DFT results

[r2SCAN] Zn3Ni2Rh (P4/mmm, no. 123), substitutional Co on the Ni site (Co_Ni), site fraction 1/8: substitutional energy = 0.78 eV
[MACE-MPA-0 (machine-learned potential)] Al4Cu2CoRu (P4mm, no. 99), substitutional Sn on the Al site (Sn_Al) (next to 6 Al, 4 Co and 4 Cu), site fraction 1/16: substitutional energy = 1.55 eV
[SOGGA] Ga5InN5Sb (P3m1, no. 156), substitutional C on the N site (C_N) (site 3 of 5), site fraction 1/15 (remark: doubtful: it includes the strain energy of another functional's geometry): substitutional energy = 2.93 eV
[r2SCAN] SnSi3Ge4 (Fmm2, no. 42), substitutional In on the Sn site (In_Sn), site fraction 1/4: substitutional energy = 0.42 eV
[PBEsol] ZnMg3O4 (Imm2, no. 44), substitutional Ga on the Zn site (Ga_Zn), site fraction 1/4: substitutional energy = 0.60 eV
[HSE06] orthorhombic MgGeN2, substitutional Co on the Ge site (Co_Ge), site fraction 1/8: substitutional energy = 3.03 eV
[SevenNet-l3i5 (machine-learned potential)] MgCd4S3Se2 (Cm), Mn substituting for Cd (next to 4 Se), 1 in 12: substitutional energy = 0.29 eV
[r2SCAN] In3AuTi4 (P4/mmm, no. 123), substitutional Al on the In site (Al_In) (site 2 of 2), site fraction 1/12: substitutional energy = -0.26 eV
[r2SCAN+D3(BJ)] Ti4SiN2 (Cmcm), C substituting for N, 1 in 12: substitutional energy = 1.80 eV
[r2SCAN-L] Sc4As2SeS (P2/m), Br substituting for S, 1 in 4 (remark: doubtful: it includes the strain energy of another functional's geometry): substitutional energy = 1.76 eV
[HSE06] ZnCu2GeS2Te2 (Fmm2, no. 42), substitutional Si on the Ge site (Si_Ge), site fraction 1/4: substitutional energy = -0.43 eV
[PBEsol] AlAu2Sc (Fm-3m, no. 225), substitutional Ga on the Al site (Ga_Al), site fraction 1/8: substitutional energy = 0.33 eV
[HSE06] Ir4Cu3CaO12 (Im-3, no. 204), substitutional Ni on the Cu site (Ni_Cu), site fraction 1/6: substitutional energy = -1.26 eV
[MACE-MPA-0 (machine-learned potential)] ZrTl4S4 (C2/m, no. 12), substitutional P on the S site (P_S) (2-fold site), site fraction 1/12 (remark: doubtful: it includes the strain energy of another functional's geometry): substitutional energy = 1.81 eV
[PET-OMAD-S (machine-learned potential)] wurtzite-stannite CdCu2SiSe4, substitutional Sn on the Si site (Sn_Si), site fraction 1/4: substitutional energy = 0.36 eV
[PET-OMat-S+D3(BJ) (machine-learned potential)] Zn2GeO4 (I4_1/amd, no. 141), substitutional Sn on the Ge site (Sn_Ge), site fraction 1/4: substitutional energy = 0.56 eV